Crystal; Case; Theory; Calculated lowest direct band-gap energy E_dir [eV]
In₃Se₂S; sheet; r2SCAN meta-GGA; 1.952
rhombohedral BiAlO₃; -; HSE06 hybrid DFT; 4.113